AlGa4MgNi6 (space group I4/mmm)
functional: DFT (PBEsol)
K_0: 156 GPa

AlGa2P2Sb (space group P3m1)
functional: DFT (PBEsol)
K_0: 70 GPa